Simulation summary

MgMoF6 (R-3, No. 148), bands: r2scan by r²SCAN → frontier d-band width W 0.19 eV, maximum hopping amplitude t_max of the frontier d bands 0.019 eV, spread in frontier d-orbital energies εd 0.06 eV